formula  space group  system  functional  remark  result
Ca/Ta co-substituted Pca2₁ Hf0.5Zr0.5O2 (Ca on 6.25% of cation sites, Ta on 12.5% of cation sites)  -  zero external stress, single Hf13Zr13Ta4Ca2O64 SQS cell, lowest-lying free (unconstrained) switching path found, 32-f.u. cell  HSE06 on r²SCAN+rVV10 geometries  not checked against measurements  polarization switching barrier 36.7 meV per formula unit
GaAs  -  Si_Ga-As_Ga associate, charge +1, Cs symmetry, local vibrational mode: the 3rd highest of 3  PBEsol at r²SCAN's lattice  the cell may be too small  vibrational wavenumber in the harmonic approximation using a cell with 64 sites and a single k point 358 cm^-1
reactant complex of the gas-phase abstraction Al(CH3CH(CH3)O)(CH3)2 + Cl → Al(CH3C(CH3)O)(CH3)2 + HCl  -  spin doublet  ωB97X-D3(BJ)  -  C–H separation for the bond that undergoes scission in the reaction 1.11 Å; MBO of the C–H bond that breaks in the reaction 0.92; Cl–H separation for the bond created by the reaction 3.19 Å; Mayer bond order (MBO) of the Cl–H bond created during the reaction 0.00
polar Pca2_1 Hf0.5Zr0.5O2(001) slab between the (110) faces of two molybdenum electrodes shorted together  -  thickness 8 cation planes, ordered alloy, bcc Mo electrodes strained onto the film, abrupt single-domain, P with respect to cubic fluorite, polarized bottom→top, an extra O atom sitting between cation planes 6 and 7 counted from the bottom, one per 79 Å², no net cell charge, planes counted from the interface the polarization points away from  r²SCAN+rVV10  not checked against measurements  mean cation Bader charge q_Bader in cation plane 1 2.46 e; mean cation Bader charge q_Bader in cation plane 2 2.67 e; mean cation Bader charge q_Bader in cation plane 3 2.67 e; mean cation Bader charge q_Bader in cation plane 4 2.67 e; mean cation Bader charge q_Bader in cation plane 5 2.67 e; mean cation Bader charge q_Bader in cation plane 6 2.67 e
interstitial Cl atom in the subsurface layers of the Si/Ti-terminated Ti5Si3(0001) slab  -  2.1 × 10¹⁴ Cl atoms/cm², most stable position in the 2.15–4.3 Å depth range  rev-vdW-DF2  -  largest shift in a host atom's position 0.19 Å; energy penalty for host lattice deformation 0.46 eV
gaseous Ga(NH2)  -  name: amidogallium  binary-encounter-Bethe (BEB) theory on G0W0 levels//ωB97X-D3(BJ)  not checked against measurements  electron energy at which the ionization cross section peaks 72 eV
gas-phase reaction MoCp2 + Si(OH)(CH3)(OSiH3)2 → MoH(OSi(CH3)(OSiH3)2)Cp2  -  second reactant: a molecular model of a silanol beside a methyl; surface modeled: a low-k organosilicate  ωB97M-V//ωB97X-D3(BJ)  not checked against measurements  molar reaction enthalpy Δ_rH at T = 298 K -114.3 kJ/mol; free enthalpy of reaction Δ_rG at 100 °C and 1 bar -26.5 kJ/mol; free enthalpy of reaction Δ_rG at 200 °C and 1 bar -3.4 kJ/mol; free enthalpy of reaction Δ_rG at 300 °C and 1 bar 19.5 kJ/mol; free enthalpy of reaction Δ_rG at 400 °C and 1 bar 42.2 kJ/mol
HfC  Fm-3m  vacancy-assisted Pd migration, Hf-site substitutional–vacancy pair, vacancy also on the Hf site  r²SCAN  -  Bader charge of Pd in the lowest-energy configuration -0.10 e; magnetic moment of Pd in the lowest-energy state 0 μB; defect-induced volume change upon relaxation, lowest-energy state -5.8 Å^3; minimum Pd-C distance in the ground state 2.25 Å
amorphous Nb2O5  -  reaction Nb-O + HF → Nb-F + H-O of one molecule with one Nb-O bond, at one 2 Å bond picked as typical, with the attacked Nb bonded to 6 O, and the leaving O to 2 Nb at an angle of 163° to the bond  r²SCAN+rVV10  a learned potential made the glass; other bonds change too  zero-point vibrational energy correction for the pre-reactive complex with respect to the separated molecule and glass 0.03 eV
Hf0.5Zr0.5O2 in the tetragonal P42/nmc phase with 3.12% magnesium and 6.25% tantalum substitution on the cation sublattice  -  zero pressure, one Zr15Hf14Ta2MgO64 SQS  HSE06 on r²SCAN+rVV10 geometries  not checked against measurements; the tetragonal cell is distorted, and is tetragonal only on average  theoretical energy gap (counting any defect levels) 5.5 eV
La-doped polar orthorhombic HfO2 (Pca2₁) with La on 6.25% of cation sites and charge-compensating vacancies on 1.56% of O sites  -  Hf30La2O63 SQS supercell, one configuration, matched to the polar phase's (001) plane at +1% biaxial strain, own lowest-energy orientation  PBEsol  not checked against measurements  energy relative to the polar orthorhombic Pca2_1 film -5.3 meV per formula unit
a regular As-As bond with added 2 F near the interface of Al2O3 on As-terminated In0.5Ga0.5As(001)  -  1.2 Å into the In0.5Ga0.5As from interface 2, the lower As-terminated (001) face of In0.5Ga0.5As against Al2O3  HSE06  one site in one model  net spin moment, q = 0 0.00 μB